DFT results

With r²SCAN molecular dynamics, we obtain for the recoil ejection of Zn from the surface of bare wurtzite ZnO(10-10) (kick along the outward normal to the Zn atom, which has 4 Zn-O bonds to the surface and lies 0.84 Å below the highest atom, 1.34 nm² cell at 0 K, one trajectory after a recoil of 14.72 eV) a magnetic moment within the Zn's atomic spheres (at 67.01 fs) of 0.32 μB, a magnetic moment within the Zn's atomic spheres (at 79.61 fs) of 0.34 μB, a magnetic moment within the Zn's atomic spheres (at 97.02 fs) of 0.28 μB, a magnetic moment within the Zn's atomic spheres (at 118.01 fs) of 0.00 μB, a magnetic moment within the Zn's atomic spheres (at 140.33 fs) of 0.00 μB and a magnetic moment within the Zn's atomic spheres (at 161.32 fs) of 0.00 μB.